Simulation summary

r2SCAN predicts that Pt5Pd (space group Cmmm) (+4.5% shear strain between [001] and [100]) (remark: without LO-TO splitting) has a highest-frequency Γ mode without LO–TO splitting of 207 cm⁻¹.
PBEsol predicts that Ni2Ag3 (space group R-3m) (on the lattice of Pt2Ag3) (remark: without LO-TO splitting) has a highest-frequency Γ mode without LO–TO splitting of 176 cm⁻¹.
PBEsol predicts that FePt2In (space group P4/mmm) (remark: not the ground state; without LO-TO splitting) has a highest-frequency Γ mode without LO–TO splitting of 244 cm⁻¹.
HSE06 predicts that Ni2Ga2Al (space group P-3m1) (-0.5% biaxial strain in the (0001) plane) (remark: without LO-TO splitting) has a highest-frequency Γ mode without LO–TO splitting of 360 cm⁻¹.
PBEsol gives Al6P3AsSb2 (space group P3m1) (+0.5% uniaxial strain along [0001]) (remark: without LO-TO splitting) a highest-frequency Γ mode without LO–TO splitting of 426 cm⁻¹.
r2SCAN predicts that Fe2CrCSn (space group P4/mmm) (-1.5% uniaxial strain along [001]) (remark: without LO-TO splitting) has a highest-frequency Γ mode without LO–TO splitting of 615 cm⁻¹.
PBEsol gives Pd6CuAu2Zn3 (space group Cmmm) (remark: without LO-TO splitting) a highest-frequency Γ mode without LO–TO splitting of 226 cm⁻¹.
LDA predicts that iodine trifluoride (IF3) (space group Cmc2_1) (remark: doubtful; without LO-TO splitting) has a highest-frequency Γ mode without LO–TO splitting of 551 cm⁻¹.
PET-OMat-S (machine-learned potential) gives δ-Pd2Al3 (+2% biaxial strain in the (11-20) plane) (remark: without LO-TO splitting) a highest-frequency Γ mode without LO–TO splitting of 308 cm⁻¹.
r2SCAN gives titanium disilicide (TiSi2) (space group P6_422) (remark: without LO-TO splitting) a highest-frequency Γ mode without LO–TO splitting of 393 cm⁻¹.
r2SCAN predicts that Ge2Si3C3 (space group P3m1) (+1.5% shear strain between [11-20] and [1-100]) (remark: without LO-TO splitting) has a highest-frequency Γ mode without LO–TO splitting of 809 cm⁻¹.
PBEsol predicts that Zr2Ni2Sn (space group Cmmm) (remark: without LO-TO splitting) has a highest-frequency Γ mode without LO–TO splitting of 258 cm⁻¹.
PBEsol gives In4BP2Sb3 (space group R3m) (remark: without LO-TO splitting) a highest-frequency Γ mode without LO–TO splitting of 655 cm⁻¹.
HSE06 gives Be2SnGeAs4 (space group I-4) (+1% biaxial strain in the (001) plane) (remark: without LO-TO splitting) a highest-frequency Γ mode without LO–TO splitting of 543 cm⁻¹.
PET-OMat-S+D3(BJ) (machine-learned potential) predicts that aluminium arsenate (AlAsO4) (space group I4_1md) (remark: without LO-TO splitting) has a highest-frequency Γ mode without LO–TO splitting of 834 cm⁻¹.
MACE-MPA-0 (machine-learned potential) predicts that magnesium silicon arsenide (MgSiAs2) (space group Pna2_1) (remark: without LO-TO splitting) has a highest-frequency Γ mode without LO–TO splitting of 374 cm⁻¹.
HISS gives Y2BiO2 (space group I4/mmm) (+4.5% uniaxial strain along [100], other dimensions held) (remark: without LO-TO splitting) a highest-frequency Γ mode without LO–TO splitting of 528 cm⁻¹.
PET-OMAD-S+D3(BJ) (machine-learned potential) predicts that sulfuric anhydride (SO3) (space group P2_1/c) (+2% biaxial strain in the (010) plane) (remark: without LO-TO splitting) has a highest-frequency Γ mode without LO–TO splitting of 1483 cm⁻¹.
PBEsol predicts that YScCu2O2Te2 (space group P4mm) (remark: without LO-TO splitting) has a highest-frequency Γ mode without LO–TO splitting of 501 cm⁻¹.
PET-OMAD-S (machine-learned potential) predicts that SnCd3Te4 (space group I-42m) (remark: without LO-TO splitting) has a highest-frequency Γ mode without LO–TO splitting of 146 cm⁻¹.
PBEsol predicts that ZnInCd3 (space group Cm) (remark: without LO-TO splitting) has a highest-frequency Γ mode without LO–TO splitting of 190 cm⁻¹.
PBEsol gives LuGaAl2Se6 (space group R3m) (remark: without LO-TO splitting) a highest-frequency Γ mode without LO–TO splitting of 430 cm⁻¹.
EAM (force field) gives MoAu6Al (space group P4/mmm) (remark: not the ground state; without LO-TO splitting) a highest-frequency Γ mode without LO–TO splitting of 202 cm⁻¹.
LDA gives Cu3Te2 (space group P-3m1) (remark: without LO-TO splitting) a highest-frequency Γ mode without LO–TO splitting of 196 cm⁻¹.